Relaxed structures from a DFT study of these cases:
- a 2-atom Mn cluster on bare C54-TiSi2(001)
- a single Mn adatom on bare C54-TiSi2(001)
- a 3-atom Mn cluster on bare C54-TiSi2(001)
- a 4-atom Mn cluster on bare C54-TiSi2(001)
- a 5-atom Mn cluster on bare C54-TiSi2(001)
- a 6-atom Mn cluster on bare C54-TiSi2(001)

They can include metastable forms and reference structures, such as a clean host or a free molecule. Learned potentials proposed many of the starting structures, and made any amorphous part.

A slab (Mn4Si64Ti32, net moment 2.4 μB), relaxed in r2SCAN+rVV10 with the first 48 atoms held:
100
Lattice="12.5473 0 0 -1.763 12.492 0 0 0 25" pbc="T T F"
Si 4.962 0.254 2
Ti 2.242 0.781 2
Si 12.07 1.307 2
Si 9.447 1.816 2
Ti 6.727 2.342 2
Si 4.008 2.869 2
Si 1.384 3.377 2
Ti 11.212 3.904 2
Si 8.493 4.43 2
Si 5.869 4.938 2
Ti 3.15 5.465 2
Si 0.43 5.992 2
Si 10.354 6.5 2
Ti 7.634 7.027 2
Si 4.915 7.553 2
Si 2.292 8.062 2
Ti -0.428 8.588 2
Si 9.4 9.115 2
Si 6.776 9.623 2
Ti 4.057 10.15 2
Si 1.338 10.676 2
Si -1.286 11.184 2
Ti 8.542 11.711 2
Si 5.822 12.238 2
Ti 0 0 4.127
Si 9.828 0.527 4.127
Si 7.204 1.035 4.127
Ti 4.485 1.562 4.127
Si 1.765 2.088 4.127
Si 11.689 2.596 4.127
Ti 8.97 3.123 4.127
Si 6.25 3.65 4.127
Si 3.627 4.158 4.127
Ti 0.907 4.684 4.127
Si 10.735 5.211 4.127
Si 8.111 5.719 4.127
Ti 5.392 6.246 4.127
Si 2.673 6.773 4.127
Si 0.049 7.281 4.127
Ti 9.877 7.807 4.127
Si 7.158 8.334 4.127
Si 4.534 8.842 4.127
Ti 1.814 9.369 4.127
Si -0.905 9.896 4.127
Si 9.019 10.404 4.127
Ti 6.299 10.93 4.127
Si 3.58 11.457 4.127
Si 0.956 11.965 4.127
Ti 2.709 3.129 6.233
Si 10.847 8.797 6.242
Ti 4.501 12.489 6.241
Si 3.533 0.567 6.298
Si 0.937 1.054 6.28
Ti 10.767 1.563 6.299
Si 8.063 2.03 6.268
Si 5.443 2.542 6.28
Si -0.03 3.692 6.281
Si 9.897 4.157 6.288
Ti 7.194 4.659 6.329
Si 4.497 5.163 6.252
Si 1.856 5.675 6.285
Ti 11.663 6.252 6.281
Si 8.946 6.813 6.332
Si 6.31 7.28 6.256
Ti 3.605 7.797 6.324
Si 0.883 8.357 6.306
Ti 8.086 9.358 6.285
Si 5.338 9.942 6.283
Si 2.71 10.453 6.258
Ti 0.017 10.944 6.343
Si 9.835 11.498 6.253
Si 7.249 11.919 6.321
Ti 10.242 10.094 8.267
Ti 8.576 0.718 8.446
Si 5.841 1.216 8.433
Si 3.14 1.921 8.422
Ti 0.461 2.42 8.41
Si 10.285 2.951 8.402
Si 7.741 3.174 8.384
Ti 5.042 3.842 8.39
Si 2.329 4.366 8.432
Si -0.339 4.983 8.426
Ti 9.394 5.468 8.419
Si 6.665 6.15 8.382
Si 4.148 6.26 8.381
Ti 1.513 7.032 8.377
Ti 5.688 8.571 8.37
Si 3.076 9.312 8.351
Si 4.935 11.245 8.43
Ti 2.2 11.751 8.449
Si 11.335 0.319 8.49
Si 8.403 8.063 8.515
Si 0.587 9.516 8.538
Si 7.478 10.546 8.504
Si -0.407 12.441 8.488
Si 11.408 7.354 8.608
Mn 9.065 11.22 10.227
Mn 10.068 8.537 10.258
Mn -0.64 10.771 10.294
Mn 9.992 10.099 12.306

A slab (Mn4Si64Ti32, net moment 13.1 μB), relaxed in r2SCAN+rVV10 with the first 48 atoms held:
100
Lattice="12.5473 0 0 -1.763 12.492 0 0 0 25" pbc="T T F"
Si 4.962 0.254 2
Ti 2.242 0.781 2
Si 12.07 1.307 2
Si 9.447 1.816 2
Ti 6.727 2.342 2
Si 4.008 2.869 2
Si 1.384 3.377 2
Ti 11.212 3.904 2
Si 8.493 4.43 2
Si 5.869 4.938 2
Ti 3.15 5.465 2
Si 0.43 5.992 2
Si 10.354 6.5 2
Ti 7.634 7.027 2
Si 4.915 7.553 2
Si 2.292 8.062 2
Ti -0.428 8.588 2
Si 9.4 9.115 2
Si 6.776 9.623 2
Ti 4.057 10.15 2
Si 1.338 10.676 2
Si -1.286 11.184 2
Ti 8.542 11.711 2
Si 5.822 12.238 2
Ti 0 0 4.127
Si 9.828 0.527 4.127
Si 7.204 1.035 4.127
Ti 4.485 1.562 4.127
Si 1.765 2.088 4.127
Si 11.689 2.596 4.127
Ti 8.97 3.123 4.127
Si 6.25 3.65 4.127
Si 3.627 4.158 4.127
Ti 0.907 4.684 4.127
Si 10.735 5.211 4.127
Si 8.111 5.719 4.127
Ti 5.392 6.246 4.127
Si 2.673 6.773 4.127
Si 0.049 7.281 4.127
Ti 9.877 7.807 4.127
Si 7.158 8.334 4.127
Si 4.534 8.842 4.127
Ti 1.814 9.369 4.127
Si -0.905 9.896 4.127
Si 9.019 10.404 4.127
Ti 6.299 10.93 4.127
Si 3.58 11.457 4.127
Si 0.956 11.965 4.127
Si 0.906 1.084 6.244
Ti 2.691 3.121 6.235
Ti -0.867 6.251 6.236
Si 2.735 10.396 6.248
Si 3.534 0.576 6.274
Ti 10.758 1.578 6.334
Si 8.015 2.125 6.272
Si 5.452 2.551 6.301
Si -0.048 3.694 6.285
Si 9.91 4.175 6.279
Ti 7.188 4.682 6.289
Si 4.484 5.148 6.257
Si 1.868 5.663 6.275
Si 8.941 6.799 6.271
Si 6.328 7.263 6.287
Ti 3.621 7.775 6.33
Si 0.919 8.285 6.25
Si 10.821 8.806 6.282
Ti 8.087 9.371 6.292
Si 5.372 9.933 6.329
Ti 0.033 10.921 6.325
Si 9.837 11.482 6.303
Si 7.272 11.924 6.267
Ti 4.504 12.483 6.289
Ti 8.463 0.753 8.343
Ti 2.112 11.687 8.342
Si 3.117 1.886 8.437
Ti 0.414 2.4 8.417
Ti 5 3.826 8.425
Si 2.284 4.351 8.416
Si -0.436 5.036 8.418
Ti 9.447 5.542 8.418
Si 6.702 6.044 8.415
Si 4.156 6.26 8.374
Ti 1.467 6.957 8.391
Si 11.294 7.487 8.445
Si 8.649 8.043 8.402
Ti 5.761 8.548 8.402
Si 3.067 9.271 8.383
Si 0.555 9.362 8.375
Ti 10.453 10.151 8.376
Si -0.441 12.472 8.361
Si 11.439 0.228 8.52
Si 5.61 1.169 8.493
Si 10.338 3.075 8.471
Si 7.735 3.525 8.511
Si 4.81 11.174 8.513
Si 7.69 10.419 8.593
Mn 7.163 1.887 10.178
Mn 10.038 1.398 10.273
Mn 6.391 11.679 10.325
Mn 9.045 11.312 10.413

A slab (Mn4Si64Ti32, net moment 3.7 μB), relaxed in r2SCAN+rVV10 with the first 48 atoms held:
100
Lattice="12.5473 0 0 -1.763 12.492 0 0 0 25" pbc="T T F"
Si 4.962 0.254 2
Ti 2.242 0.781 2
Si 12.07 1.307 2
Si 9.447 1.816 2
Ti 6.727 2.342 2
Si 4.008 2.869 2
Si 1.384 3.377 2
Ti 11.212 3.904 2
Si 8.493 4.43 2
Si 5.869 4.938 2
Ti 3.15 5.465 2
Si 0.43 5.992 2
Si 10.354 6.5 2
Ti 7.634 7.027 2
Si 4.915 7.553 2
Si 2.292 8.062 2
Ti -0.428 8.588 2
Si 9.4 9.115 2
Si 6.776 9.623 2
Ti 4.057 10.15 2
Si 1.338 10.676 2
Si -1.286 11.184 2
Ti 8.542 11.711 2
Si 5.822 12.238 2
Ti 0 0 4.127
Si 9.828 0.527 4.127
Si 7.204 1.035 4.127
Ti 4.485 1.562 4.127
Si 1.765 2.088 4.127
Si 11.689 2.596 4.127
Ti 8.97 3.123 4.127
Si 6.25 3.65 4.127
Si 3.627 4.158 4.127
Ti 0.907 4.684 4.127
Si 10.735 5.211 4.127
Si 8.111 5.719 4.127
Ti 5.392 6.246 4.127
Si 2.673 6.773 4.127
Si 0.049 7.281 4.127
Ti 9.877 7.807 4.127
Si 7.158 8.334 4.127
Si 4.534 8.842 4.127
Ti 1.814 9.369 4.127
Si -0.905 9.896 4.127
Si 9.019 10.404 4.127
Ti 6.299 10.93 4.127
Si 3.58 11.457 4.127
Si 0.956 11.965 4.127
Si 0.918 1.095 6.249
Ti 2.702 3.133 6.237
Ti -0.869 6.241 6.233
Si 2.708 10.425 6.248
Ti 6.246 0.007 6.254
Si 3.536 0.584 6.277
Ti 10.764 1.579 6.263
Si 8.054 2.036 6.282
Si 5.435 2.562 6.266
Si -0.038 3.685 6.279
Si 9.914 4.149 6.26
Ti 7.194 4.667 6.33
Si 4.486 5.179 6.255
Si 1.861 5.675 6.28
Si 8.944 6.774 6.286
Si 6.316 7.3 6.285
Ti 3.599 7.803 6.337
Si 0.896 8.307 6.254
Si 10.807 8.805 6.327
Ti 8.1 9.352 6.288
Si 5.353 9.947 6.304
Ti 0.017 10.948 6.345
Si 9.85 11.49 6.303
Si 7.234 11.956 6.304
Si 1.262 -0.001 8.379
Si 11.298 0.349 8.415
Si 5.731 1.289 8.379
Si 3.131 1.917 8.434
Ti 0.455 2.447 8.417
Si 10.262 2.93 8.358
Si 7.717 3.191 8.385
Ti 5.018 3.864 8.395
Si 2.312 4.366 8.425
Si -0.434 5.037 8.417
Ti 9.385 5.422 8.395
Si 6.678 6.148 8.402
Si 4.138 6.291 8.374
Ti 1.434 6.984 8.385
Ti 5.772 8.621 8.43
Si 3.029 9.312 8.378
Si 0.504 9.397 8.377
Ti 10.332 10.159 8.442
Si 7.59 10.613 8.392
Si 4.805 11.283 8.44
Ti 2.128 11.733 8.366
Ti 8.542 0.711 8.498
Si 11.23 7.392 8.474
Si 8.632 7.995 8.465
Mn 8.721 11.649 10.268
Mn 6.108 10.814 10.356
Mn 8.093 9.18 10.564
Mn 7.45 11.409 12.405

A slab (Mn4Si64Ti32), relaxed in r2SCAN+rVV10 with the first 48 atoms held:
100
Lattice="12.5473 0 0 -1.763 12.492 0 0 0 25" pbc="T T F"
Si 4.962 0.254 2
Ti 2.242 0.781 2
Si 12.07 1.307 2
Si 9.447 1.816 2
Ti 6.727 2.342 2
Si 4.008 2.869 2
Si 1.384 3.377 2
Ti 11.212 3.904 2
Si 8.493 4.43 2
Si 5.869 4.938 2
Ti 3.15 5.465 2
Si 0.43 5.992 2
Si 10.354 6.5 2
Ti 7.634 7.027 2
Si 4.915 7.553 2
Si 2.292 8.062 2
Ti -0.428 8.588 2
Si 9.4 9.115 2
Si 6.776 9.623 2
Ti 4.057 10.15 2
Si 1.338 10.676 2
Si -1.286 11.184 2
Ti 8.542 11.711 2
Si 5.822 12.238 2
Ti 0 0 4.127
Si 9.828 0.527 4.127
Si 7.204 1.035 4.127
Ti 4.485 1.562 4.127
Si 1.765 2.088 4.127
Si 11.689 2.596 4.127
Ti 8.97 3.123 4.127
Si 6.25 3.65 4.127
Si 3.627 4.158 4.127
Ti 0.907 4.684 4.127
Si 10.735 5.211 4.127
Si 8.111 5.719 4.127
Ti 5.392 6.246 4.127
Si 2.673 6.773 4.127
Si 0.049 7.281 4.127
Ti 9.877 7.807 4.127
Si 7.158 8.334 4.127
Si 4.534 8.842 4.127
Ti 1.814 9.369 4.127
Si -0.905 9.896 4.127
Si 9.019 10.404 4.127
Ti 6.299 10.93 4.127
Si 3.58 11.457 4.127
Si 0.956 11.965 4.127
Si 3.588 0.471 6.217
Si 0.869 1.073 6.235
Si 4.528 5.169 6.238
Si 1.797 5.764 6.224
Si 10.817 8.814 6.236
Si 5.352 9.934 6.243
Ti 10.753 1.534 6.306
Si 7.996 2.086 6.273
Si 5.458 2.647 6.258
Si -0.056 3.598 6.267
Si 9.951 4.165 6.273
Ti 7.187 4.715 6.309
Ti -0.851 6.205 6.348
Si 8.974 6.765 6.258
Si 6.315 7.298 6.276
Ti 3.598 7.769 6.349
Si 0.879 8.372 6.278
Ti 8.086 9.37 6.26
Si 2.743 10.38 6.286
Ti 0.021 10.965 6.317
Si 9.866 11.434 6.269
Si 7.202 11.974 6.256
Ti 6.245 0.051 6.358
Ti 2.697 3.125 6.369
Mn 2.275 0.978 8.028
Mn 3.127 5.29 8.052
Si 4.467 1.711 8.302
Si 0.985 4.484 8.342
Si 8.558 7.931 8.342
Si 7.608 10.801 8.34
Ti 8.644 0.822 8.405
Si 10.203 3.045 8.37
Si 7.742 3.217 8.374
Ti 9.322 5.436 8.413
Si 6.736 6.268 8.447
Ti 1.311 7.109 8.409
Si 11.152 7.668 8.372
Ti 5.987 8.725 8.369
Si 3.164 9.179 8.445
Ti 10.19 10.017 8.369
Si 5.004 11.062 8.391
Ti 2.251 11.646 8.445
Si 9.43 12.452 8.433
Ti 0.164 2.083 8.476
Ti 5.199 4.142 8.464
Si 0.392 9.606 8.462
Si 4.206 7.062 8.938
Si -0.602 11.754 8.893
Si 6.262 0.636 9.292
Mn 2.706 3.033 9.337
Si 11.729 5.615 9.291
Mn 2.886 5.398 10.386

A slab (Mn4Si64Ti32, net moment 12.1 μB), relaxed in RPBE with the first 48 atoms held:
100
Lattice="12.5473 0 0 -1.763 12.492 0 0 0 25" pbc="T T F"
Si 4.962 0.254 2
Ti 2.242 0.781 2
Si 12.07 1.307 2
Si 9.447 1.816 2
Ti 6.727 2.342 2
Si 4.008 2.869 2
Si 1.384 3.377 2
Ti 11.212 3.904 2
Si 8.493 4.43 2
Si 5.869 4.938 2
Ti 3.15 5.465 2
Si 0.43 5.992 2
Si 10.354 6.5 2
Ti 7.634 7.027 2
Si 4.915 7.553 2
Si 2.292 8.062 2
Ti -0.428 8.588 2
Si 9.4 9.115 2
Si 6.776 9.623 2
Ti 4.057 10.15 2
Si 1.338 10.676 2
Si -1.286 11.184 2
Ti 8.542 11.711 2
Si 5.822 12.238 2
Ti 0 0 4.127
Si 9.828 0.527 4.127
Si 7.204 1.035 4.127
Ti 4.485 1.562 4.127
Si 1.765 2.088 4.127
Si 11.689 2.596 4.127
Ti 8.97 3.123 4.127
Si 6.25 3.65 4.127
Si 3.627 4.158 4.127
Ti 0.907 4.684 4.127
Si 10.735 5.211 4.127
Si 8.111 5.719 4.127
Ti 5.392 6.246 4.127
Si 2.673 6.773 4.127
Si 0.049 7.281 4.127
Ti 9.877 7.807 4.127
Si 7.158 8.334 4.127
Si 4.534 8.842 4.127
Ti 1.814 9.369 4.127
Si -0.905 9.896 4.127
Si 9.019 10.404 4.127
Ti 6.299 10.93 4.127
Si 3.58 11.457 4.127
Si 0.956 11.965 4.127
Si 3.537 0.565 6.311
Si 0.919 1.067 6.285
Si 8.021 2.115 6.311
Si 5.453 2.555 6.347
Ti 2.693 3.123 6.275
Si -0.044 3.688 6.318
Si 9.913 4.164 6.325
Ti 7.193 4.673 6.322
Si 4.475 5.168 6.302
Si 1.863 5.679 6.314
Ti -0.871 6.255 6.277
Si 8.937 6.798 6.312
Si 6.331 7.256 6.333
Ti 3.618 7.781 6.337
Si 0.903 8.303 6.297
Si 10.817 8.819 6.321
Ti 8.085 9.372 6.326
Si 2.743 10.392 6.29
Ti 0.032 10.926 6.345
Si 9.833 11.485 6.337
Si 7.267 11.928 6.3
Ti 4.505 12.479 6.327
Ti 10.761 1.578 6.362
Si 5.374 9.923 6.367
Ti 8.489 0.741 8.432
Si 4.128 6.324 8.443
Si 3.081 9.227 8.445
Si 0.532 9.421 8.449
Ti 2.143 11.685 8.437
Si -0.442 12.425 8.436
Si 3.139 1.859 8.489
Ti 0.452 2.399 8.486
Ti 4.971 3.843 8.505
Si 2.276 4.386 8.474
Si -0.425 5.007 8.472
Ti 9.445 5.531 8.491
Si 6.703 6.004 8.497
Ti 1.436 6.975 8.475
Si 11.263 7.518 8.504
Si 8.623 8.05 8.484
Ti 5.765 8.538 8.49
Ti 10.396 10.17 8.466
Si 11.408 0.272 8.589
Si 5.652 1.196 8.568
Si 10.358 3.038 8.568
Si 7.703 3.524 8.595
Si 7.651 10.437 8.646
Si 4.846 11.16 8.579
Mn 7.207 1.855 10.227
Mn 9.986 1.421 10.376
Mn 8.965 11.364 10.423
Mn 6.37 11.684 10.376

A slab (Mn4Si64Ti32, net moment 10.2 μB), relaxed in PBEsol with the first 48 atoms held:
100
Lattice="12.5473 0 0 -1.763 12.492 0 0 0 25" pbc="T T F"
Si 4.962 0.254 2
Ti 2.242 0.781 2
Si 12.07 1.307 2
Si 9.447 1.816 2
Ti 6.727 2.342 2
Si 4.008 2.869 2
Si 1.384 3.377 2
Ti 11.212 3.904 2
Si 8.493 4.43 2
Si 5.869 4.938 2
Ti 3.15 5.465 2
Si 0.43 5.992 2
Si 10.354 6.5 2
Ti 7.634 7.027 2
Si 4.915 7.553 2
Si 2.292 8.062 2
Ti -0.428 8.588 2
Si 9.4 9.115 2
Si 6.776 9.623 2
Ti 4.057 10.15 2
Si 1.338 10.676 2
Si -1.286 11.184 2
Ti 8.542 11.711 2
Si 5.822 12.238 2
Ti 0 0 4.127
Si 9.828 0.527 4.127
Si 7.204 1.035 4.127
Ti 4.485 1.562 4.127
Si 1.765 2.088 4.127
Si 11.689 2.596 4.127
Ti 8.97 3.123 4.127
Si 6.25 3.65 4.127
Si 3.627 4.158 4.127
Ti 0.907 4.684 4.127
Si 10.735 5.211 4.127
Si 8.111 5.719 4.127
Ti 5.392 6.246 4.127
Si 2.673 6.773 4.127
Si 0.049 7.281 4.127
Ti 9.877 7.807 4.127
Si 7.158 8.334 4.127
Si 4.534 8.842 4.127
Ti 1.814 9.369 4.127
Si -0.905 9.896 4.127
Si 9.019 10.404 4.127
Ti 6.299 10.93 4.127
Si 3.58 11.457 4.127
Si 0.956 11.965 4.127
Si 0.927 1.058 6.241
Si 2.726 10.403 6.245
Si 7.261 11.919 6.236
Si 3.554 0.542 6.259
Ti 10.772 1.583 6.279
Si 8.033 2.108 6.257
Si 5.445 2.548 6.305
Ti 2.703 3.125 6.265
Si -0.016 3.663 6.253
Si 9.91 4.136 6.296
Ti 7.199 4.666 6.306
Si 4.494 5.172 6.26
Si 1.838 5.703 6.256
Ti -0.883 6.267 6.28
Si 8.955 6.787 6.273
Si 6.31 7.269 6.276
Ti 3.604 7.787 6.298
Si 0.893 8.327 6.251
Si 10.788 8.864 6.278
Ti 8.079 9.368 6.289
Si 5.374 9.924 6.324
Ti 0.024 10.938 6.31
Si 9.838 11.503 6.288
Ti 4.502 12.472 6.275
Ti 8.505 0.722 8.318
Si -0.396 4.887 8.346
Si 3.096 9.229 8.348
Si 3.197 1.77 8.379
Ti 0.531 2.4 8.386
Ti 4.958 3.853 8.405
Si 2.241 4.488 8.367
Ti 9.458 5.485 8.392
Si 6.675 6.038 8.385
Si 4.087 6.332 8.364
Ti 1.377 7.004 8.371
Si 11.155 7.655 8.4
Si 8.562 7.993 8.403
Ti 5.764 8.538 8.411
Si 0.518 9.464 8.368
Ti 10.274 10.215 8.402
Ti 2.179 11.682 8.364
Si -0.449 12.411 8.363
Si 11.369 0.412 8.471
Si 5.699 1.214 8.466
Si 10.401 2.936 8.51
Si 7.726 3.412 8.503
Si 7.585 10.443 8.543
Si 4.88 11.182 8.503
Mn 7.266 1.745 10.076
Mn 8.853 11.543 10.124
Mn 6.423 11.77 10.221
Mn 9.787 1.401 10.296

A slab (Mn4Si64Ti32, net moment 2.9 μB), relaxed in RPBE with the first 48 atoms held:
100
Lattice="12.5473 0 0 -1.763 12.492 0 0 0 25" pbc="T T F"
Si 4.962 0.254 2
Ti 2.242 0.781 2
Si 12.07 1.307 2
Si 9.447 1.816 2
Ti 6.727 2.342 2
Si 4.008 2.869 2
Si 1.384 3.377 2
Ti 11.212 3.904 2
Si 8.493 4.43 2
Si 5.869 4.938 2
Ti 3.15 5.465 2
Si 0.43 5.992 2
Si 10.354 6.5 2
Ti 7.634 7.027 2
Si 4.915 7.553 2
Si 2.292 8.062 2
Ti -0.428 8.588 2
Si 9.4 9.115 2
Si 6.776 9.623 2
Ti 4.057 10.15 2
Si 1.338 10.676 2
Si -1.286 11.184 2
Ti 8.542 11.711 2
Si 5.822 12.238 2
Ti 0 0 4.127
Si 9.828 0.527 4.127
Si 7.204 1.035 4.127
Ti 4.485 1.562 4.127
Si 1.765 2.088 4.127
Si 11.689 2.596 4.127
Ti 8.97 3.123 4.127
Si 6.25 3.65 4.127
Si 3.627 4.158 4.127
Ti 0.907 4.684 4.127
Si 10.735 5.211 4.127
Si 8.111 5.719 4.127
Ti 5.392 6.246 4.127
Si 2.673 6.773 4.127
Si 0.049 7.281 4.127
Ti 9.877 7.807 4.127
Si 7.158 8.334 4.127
Si 4.534 8.842 4.127
Ti 1.814 9.369 4.127
Si -0.905 9.896 4.127
Si 9.019 10.404 4.127
Ti 6.299 10.93 4.127
Si 3.58 11.457 4.127
Si 0.956 11.965 4.127
Ti 6.252 0.002 6.295
Si 3.54 0.573 6.315
Si 0.929 1.079 6.295
Ti 10.766 1.574 6.295
Si 8.049 2.05 6.33
Si 5.437 2.567 6.309
Ti 2.703 3.134 6.275
Si -0.035 3.682 6.319
Si 9.912 4.144 6.308
Ti 7.193 4.669 6.346
Si 4.477 5.193 6.301
Si 1.854 5.689 6.318
Ti -0.878 6.249 6.279
Si 8.941 6.774 6.327
Si 6.323 7.292 6.324
Ti 3.599 7.805 6.348
Si 0.883 8.32 6.298
Ti 8.098 9.347 6.315
Si 5.353 9.936 6.339
Si 2.717 10.415 6.291
Si 9.848 11.492 6.345
Si 7.229 11.963 6.337
Si 10.811 8.819 6.362
Ti 0.019 10.948 6.354
Si 10.267 2.903 8.443
Si 4.128 6.342 8.447
Si 3.043 9.269 8.445
Si 0.496 9.45 8.446
Si 7.592 10.596 8.433
Si 11.291 0.37 8.516
Si 5.755 1.294 8.455
Si 3.141 1.89 8.489
Ti 0.466 2.436 8.494
Si 7.704 3.232 8.469
Ti 5.003 3.872 8.477
Si 2.295 4.396 8.479
Si -0.427 5.025 8.484
Ti 9.388 5.43 8.479
Si 6.686 6.107 8.472
Ti 1.423 6.998 8.471
Si 11.214 7.438 8.539
Ti 5.774 8.616 8.514
Ti 10.323 10.176 8.53
Si 4.814 11.261 8.522
Ti 2.146 11.727 8.453
Si -0.494 12.438 8.453
Ti 8.543 0.701 8.579
Si 8.587 8.022 8.552
Mn 8.659 11.593 10.273
Mn 6.173 10.787 10.392
Mn 8.133 9.2 10.674
Mn 7.458 11.445 12.377

A slab (Mn4Si64Ti32, net moment 5 μB), relaxed in PBEsol with the first 48 atoms held:
100
Lattice="12.5473 0 0 -1.763 12.492 0 0 0 25" pbc="T T F"
Si 4.962 0.254 2
Ti 2.242 0.781 2
Si 12.07 1.307 2
Si 9.447 1.816 2
Ti 6.727 2.342 2
Si 4.008 2.869 2
Si 1.384 3.377 2
Ti 11.212 3.904 2
Si 8.493 4.43 2
Si 5.869 4.938 2
Ti 3.15 5.465 2
Si 0.43 5.992 2
Si 10.354 6.5 2
Ti 7.634 7.027 2
Si 4.915 7.553 2
Si 2.292 8.062 2
Ti -0.428 8.588 2
Si 9.4 9.115 2
Si 6.776 9.623 2
Ti 4.057 10.15 2
Si 1.338 10.676 2
Si -1.286 11.184 2
Ti 8.542 11.711 2
Si 5.822 12.238 2
Ti 0 0 4.127
Si 9.828 0.527 4.127
Si 7.204 1.035 4.127
Ti 4.485 1.562 4.127
Si 1.765 2.088 4.127
Si 11.689 2.596 4.127
Ti 8.97 3.123 4.127
Si 6.25 3.65 4.127
Si 3.627 4.158 4.127
Ti 0.907 4.684 4.127
Si 10.735 5.211 4.127
Si 8.111 5.719 4.127
Ti 5.392 6.246 4.127
Si 2.673 6.773 4.127
Si 0.049 7.281 4.127
Ti 9.877 7.807 4.127
Si 7.158 8.334 4.127
Si 4.534 8.842 4.127
Ti 1.814 9.369 4.127
Si -0.905 9.896 4.127
Si 9.019 10.404 4.127
Ti 6.299 10.93 4.127
Si 3.58 11.457 4.127
Si 0.956 11.965 4.127
Si 0.917 1.08 6.25
Ti 2.702 3.136 6.248
Ti -0.881 6.251 6.247
Si 0.892 8.316 6.249
Ti 8.106 9.334 6.242
Si 2.708 10.42 6.247
Ti 6.251 -0.001 6.268
Si 3.551 0.566 6.269
Ti 10.773 1.576 6.263
Si 8.068 2.041 6.284
Si 5.427 2.567 6.267
Si -0.024 3.677 6.274
Si 9.898 4.143 6.264
Ti 7.189 4.67 6.324
Si 4.487 5.194 6.257
Si 1.842 5.699 6.27
Si 8.957 6.766 6.276
Si 6.295 7.314 6.286
Ti 3.588 7.81 6.321
Si 10.798 8.826 6.328
Si 5.36 9.94 6.299
Ti 0.022 10.949 6.324
Si 9.866 11.491 6.298
Si 7.206 11.99 6.255
Si 7.618 10.633 8.239
Si 11.283 0.365 8.438
Si 5.762 1.306 8.389
Si 3.168 1.857 8.398
Ti 0.472 2.42 8.405
Si 10.262 2.911 8.371
Si 7.702 3.195 8.39
Ti 4.997 3.882 8.383
Si 2.264 4.434 8.387
Si -0.424 4.988 8.389
Ti 9.381 5.43 8.383
Si 6.7 6.14 8.397
Si 4.138 6.35 8.368
Ti 1.403 7.004 8.379
Si 8.571 8.02 8.439
Ti 5.843 8.675 8.45
Si 3.031 9.278 8.366
Si 0.462 9.432 8.358
Ti 2.158 11.721 8.363
Si -0.486 12.442 8.372
Ti 8.547 0.669 8.48
Si 11.182 7.44 8.466
Ti 10.254 10.175 8.457
Si 4.813 11.249 8.48
Mn 6.354 10.799 10.123
Mn 8.623 11.523 10.058
Mn 8.136 9.268 10.467
Mn 7.461 11.445 12.056

A slab (Mn5Si64Ti32, net moment 15.2 μB), relaxed in r2SCAN+rVV10 with the first 48 atoms held:
101
Lattice="12.5473 0 0 -1.763 12.492 0 0 0 25" pbc="T T F"
Si 4.962 0.254 2
Ti 2.242 0.781 2
Si 12.07 1.307 2
Si 9.447 1.816 2
Ti 6.727 2.342 2
Si 4.008 2.869 2
Si 1.384 3.377 2
Ti 11.212 3.904 2
Si 8.493 4.43 2
Si 5.869 4.938 2
Ti 3.15 5.465 2
Si 0.43 5.992 2
Si 10.354 6.5 2
Ti 7.634 7.027 2
Si 4.915 7.553 2
Si 2.292 8.062 2
Ti -0.428 8.588 2
Si 9.4 9.115 2
Si 6.776 9.623 2
Ti 4.057 10.15 2
Si 1.338 10.676 2
Si -1.286 11.184 2
Ti 8.542 11.711 2
Si 5.822 12.238 2
Ti 0 0 4.127
Si 9.828 0.527 4.127
Si 7.204 1.035 4.127
Ti 4.485 1.562 4.127
Si 1.765 2.088 4.127
Si 11.689 2.596 4.127
Ti 8.97 3.123 4.127
Si 6.25 3.65 4.127
Si 3.627 4.158 4.127
Ti 0.907 4.684 4.127
Si 10.735 5.211 4.127
Si 8.111 5.719 4.127
Ti 5.392 6.246 4.127
Si 2.673 6.773 4.127
Si 0.049 7.281 4.127
Ti 9.877 7.807 4.127
Si 7.158 8.334 4.127
Si 4.534 8.842 4.127
Ti 1.814 9.369 4.127
Si -0.905 9.896 4.127
Si 9.019 10.404 4.127
Ti 6.299 10.93 4.127
Si 3.58 11.457 4.127
Si 0.956 11.965 4.127
Si 0.908 1.078 6.246
Ti 2.691 3.125 6.234
Si 2.733 10.406 6.247
Si 3.534 0.574 6.273
Si 8.018 2.128 6.272
Si 5.447 2.555 6.302
Si -0.04 3.688 6.279
Si 9.905 4.168 6.296
Ti 7.177 4.68 6.271
Si 4.479 5.15 6.257
Si 1.86 5.67 6.274
Ti -0.874 6.256 6.267
Si 8.947 6.803 6.296
Si 6.32 7.251 6.286
Ti 3.617 7.782 6.323
Si 0.915 8.302 6.257
Si 10.829 8.801 6.285
Ti 8.081 9.37 6.285
Si 5.361 9.937 6.317
Ti 0.041 10.928 6.312
Si 9.841 11.479 6.285
Si 7.261 11.925 6.278
Ti 4.5 12.49 6.292
Ti 10.757 1.573 6.35
Ti 8.458 0.754 8.342
Ti 2.126 11.703 8.349
Si 3.124 1.887 8.43
Ti 0.427 2.393 8.414
Ti 4.998 3.833 8.424
Si 2.287 4.367 8.415
Si -0.37 4.974 8.402
Ti 9.467 5.547 8.421
Si 6.698 6.015 8.419
Si 4.161 6.275 8.377
Ti 1.499 6.99 8.381
Si 8.377 7.997 8.437
Ti 5.716 8.544 8.392
Si 3.047 9.281 8.381
Si 0.544 9.398 8.393
Ti 10.424 10.15 8.369
Si -0.435 12.453 8.351
Si 11.441 0.224 8.53
Si 5.624 1.183 8.501
Si 10.31 3.051 8.513
Si 7.732 3.558 8.502
Si 11.391 7.452 8.531
Si 7.62 10.475 8.527
Si 4.818 11.164 8.501
Mn 7.19 1.918 10.181
Mn 9.933 8.428 10.239
Mn 10.054 1.324 10.29
Mn 6.4 11.671 10.316
Mn 9.097 11.188 10.406
